Within DFT-PBEsol, a substitutional arsenic impurity at the silicon site (site 2 of 2) in tetragonal NiSi3P4 [I-42m, No. 121] (1 in 12) is found to have a substitution energy of 1.54 eV.
A (010)-oriented surface of orthorhombic PtPdSi2 (platinum palladium silicide) [Pmc2_1, No. 26] (18.2 Å film) was studied in rev-vdW-DF2, where its density of states within about 0.2 eV of the Fermi level equals 0.417 states/eV per atom.